DFT results

Task: estimate the PBEsol (partly with r²SCAN force constants) + T-matrix result for Be at the C position in 3C-carborundum [No. 216] (charge state +4, Be relaxed off-center, resembling an interstitial–vacancy pair) (remark: not checked against measurements; the defect's scattering is probably a little low; a weak resonance can come from the cell's size; from a small supercell, whose images affect the defect strongly).
Answer: resonant frequency of phonon–defect scattering 5.7 THz

Q: What does r²SCAN + T-matrix give for Al at an interstitial site in cubic diamond (carbon) (charge state +2, 1 unpaired electron) (remark: not checked against measurements; leaves out scattering by the defect's spin or reorientation)?
A: The resonant frequency of phonon–defect scattering is 9.3 THz.

Task: estimate the HSE06 (partly with r²SCAN force constants) + T-matrix result for Sn at the As position in gallium(III) arsenide (GaAs) (charge state -1) (remark: not checked against measurements; the defect's scattering is probably a little low; a weak resonance can come from the cell's size).
Answer: resonant frequency of phonon–defect scattering 1.9 THz

Q: What does HSE06 (partly with r²SCAN force constants) + T-matrix give for Cl at the N position in c-boron nitride (charge state +1, 1 unpaired electron) (remark: not checked against measurements; the defect's scattering is probably a little low; a weak resonance can come from the cell's size; leaves out scattering by the defect's spin or reorientation)?
A: The resonant frequency of phonon–defect scattering is 11 THz.

Q: What does PBEsol (partly with r²SCAN force constants) + T-matrix give for Ge at the P position in gallium(III) phosphide (GaP) (charge state -1) (remark: not checked against measurements; the defect's scattering is probably a little low; a weak resonance can come from the cell's size)?
A: The resonant frequency of phonon–defect scattering is 2.3 THz.

Q: What does PBEsol (partly with r²SCAN force constants) + T-matrix give for As at the N position in aluminium nitride (AlN) (charge state +1, 1 unpaired electron) (remark: not checked against measurements; the defect's scattering is probably a little low; a weak resonance can come from the cell's size; leaves out scattering by the defect's spin or reorientation; from a small supercell, whose images affect the defect strongly; sensitive to a small gap between the defect's levels)?
A: The resonant frequency of phonon–defect scattering is 3.2 THz.

Q: What does r²SCAN + T-matrix give for Ge at the In position in indium(III) arsenide (InAs) (charge state +1) (remark: not checked against measurements; the defect's scattering is probably a little low; a weak resonance can come from the cell's size; the host's gap nearly or wholly closes in this functional)?
A: The resonant frequency of phonon–defect scattering is 2.4 THz.

Q: What does HSE06 (partly with r²SCAN force constants) + T-matrix give for As at the O position in magnesia (MgO) (charge state -1) (remark: not checked against measurements; the defect's scattering is probably a little low; a weak resonance can come from the cell's size)?
A: The resonant frequency of phonon–defect scattering is 4.6 THz.